Computed values

r2SCAN meta-GGA gives the (010) face of monoclinic AgPtF5 in C2/c (top layer 2 F, then Ag) an outer atoms move out from slab middle (F) of -0.06 Å.
r2SCAN with HSE06 band edges predicts that Dy on the K site in tetragonal KBH4 in P4_2/nmc (remark: 4f levels left out) has a transition level above valence band (+2/+1) of 4.75 eV, a transition level below conduction band (+2/+1) of 2.65 eV, a transition level above valence band (+1/0) of 5.97 eV, a transition level below conduction band (+1/0) of 1.43 eV, a transition level above valence band (0/-1) of 7.14 eV and a transition level below conduction band (0/-1) of 0.26 eV.
r2SCAN meta-GGA predicts that the (0001) face of hexagonal MgCr6P4 in P-6m2 (top layer Cr3P3, then MgCr3P and, on the other side, top layer MgCr3P, then Cr3P3) has a mean surface energy of 1.74 J/m² and a mean tensile surface stress averaged over directions of -0.7 N/m.
r2SCAN with HSE06 band edges predicts that rhombohedral Ba3SrZn2W2O12 in R3m has a p type limit above valence band of 1.95 eV and a n type limit below conduction band of 0.63 eV.
r2SCAN with HSE06 band edges predicts that vanadium on the W site in orthorhombic Sr3WN4 in Pmn2_1 has a unpaired electrons (charge +1) of 2, a unpaired electrons (charge 0) of 1 and a unpaired electrons (charge -1) of 0.00.
r2SCAN meta-GGA gives the (010) face of orthorhombic ScO in Pmmn (top layer ScO, then O and, on the other side, top layer O, then Sc) a mean surface energy of 1.14 J/m² and a mean tensile surface stress averaged over directions of -0.5 N/m.
r2SCAN meta-GGA predicts that a random substitutional alloy of Cr0.75Ti0.25N in Fm-3m has a volume of 9.1 Å³/atom.
DD-RSH-CAM predicts that a S vacancy in monoclinic Sr2P2S6 in P2_1/c (site 4e at 0.36 0.5 0.26) has a transition level above valence band (+2/+1) of 0.73 eV, a transition level below conduction band (+2/+1) of 4.36 eV, a transition level above valence band (+1/0) of 1.17 eV and a transition level below conduction band (+1/0) of 3.92 eV.
r2SCAN+rVV10 gives a random alloy of Cu2GeTe1.467S1.533 in Imm2 a mean nearest neighbour distances (Cu–Te) of 2.55 Å, a mean nearest neighbour distances (Cu–S) of 2.30 Å, a mean nearest neighbour distances (Ge–Te) of 2.62 Å and a mean nearest neighbour distances (Ge–S) of 2.33 Å.
HSE06 hybrid DFT predicts that the (110) face of half-Heusler LiAlSi (top layer LiAlSi, then LiAlSi, from the bulk band edges) has an ionization potential of 3.95 eV.
r2SCAN with HSE06 band edges gives a Ba vacancy in Ruddlesden–Popper Ba3Zr2O7 (site 4e at 0 0 0.19) an emission width at 300 K (electron capture at charge -1) of 0.69 eV.
r2SCAN+rVV10 with HSE06 band edges gives a Na vacancy in monoclinic Na3Tm2InSe6 in C2/m (site 4g at 0 0.33 0) (remark: further charges may be stable) a unpaired electrons (charge 0) of 1 and a unpaired electrons (charge -1) of 0.00.
PBE0 gives a pair made of H at an interstitial site and Be on the B site in cubic BN in F-43m a transition level above valence band (0/-2) of 5.38 eV.
r2SCAN+rVV10 with HSE06 band edges gives H at an interstitial site in trigonal BaSr2As2 in P-3m1 (in the growth that favours it most) a formation energy with Fermi level at valence band top (charge +1) of 0.21 eV and a formation energy with Fermi level at valence band top (charge -1) of 2.23 eV.
r2SCAN with HSE06 band edges predicts that As on the N site in GaN has a unpaired electrons (charge +2) of 0.00, a unpaired electrons (charge +1) of 1 and a unpaired electrons (charge 0) of 0.00.
r2SCAN with HSE06 band edges gives F on the S site in tetragonal SrS2 in I4/mcm (remark: further charges may be stable) an emission width at 300 K (electron capture at charge 0) of 0.45 eV.
r2SCAN+rVV10 gives the (100) face of triclinic C20H26CoF8N4O10 in P-1 (top layer H, then H (out of OH), C, CH, a half layer of H, N, C (out of CH2), N (out of CN), H, a half layer of C4H4, C (out of CN), 2 H (out of CH2), a half layer of H, H, 2 H, O (out of OH), 2 O and F, from the bulk band edges) an ionization potential of 3.48 eV.
r2SCAN with HSE06 band edges gives H at an interstitial site in monoclinic Ca3Ga2P4 in C2/c (in the growth that favours it most) a formation energy with Fermi level in mid gap of 0.93 eV.
HSE06 hybrid DFT predicts that a pair made of S on the O site and S on the O site in monoclinic Ga2O3 (remark: S_O–S_O(+4) may not be converged; the host may rearrange around S_O–S_O(+4)) has a transition level above valence band (+4/+2) of 0.70 eV and a transition level below conduction band (+4/+2) of 3.49 eV.
r2SCAN meta-GGA predicts that the (010) face of orthorhombic Na2CrO4 in Cmcm (top layer a half layer of O, then Na) has a surface energy of 0.33 J/m2.
HSE06 hybrid DFT gives a fluorine–calcium divacancy in cubic CaF2 in Fm-3m (remark: shallow levels aren't counted) a lowest stable charge of -2 e.
r2SCAN+U gives a neutral Sr vacancy in orthorhombic SrV3O7 in Pnma (Sr-rich) a change of net moment of 0.0 μB.
HSE06 hybrid DFT predicts that the (111) surface of CaMnF6 in Fm-3m (ending in half a plane of Ca over 3 F, from the bulk band edges) has an ionization potential of 10.54 eV.
r2SCAN with HSE06 band edges predicts that interstitial Ge in cubic Mg2GeO4 in Fd-3m (remark: further charges may be stable) has a zero phonon line (electron capture at charge +4) of 2.87 eV, a relaxation energy (electron capture at charge +4) of 1.55 eV, a mean phonon energy (electron capture at charge +4) of 34 meV, a classical barrier to nonradiative capture (electron capture at charge +4) of 0.28 eV, an emission peak if radiative (electron capture at charge +4) of 1.32 eV and an emission width at 300 K (electron capture at charge +4) of 0.71 eV.